Computed values

Formula & Space group & Functional & Result \\
\hline
Sc6FeGa2 & P-62m & DFT (r2SCAN) & electrons per atom (filled shells, Ga 4p) 2.8; band centre from the Fermi level (filled shells, Ga 4p) -1.73 eV \\
CePtIn & P-62m & DFT (r2SCAN) & states at Fermi level with spin-orbit coupling 1.47 per eV per atom \\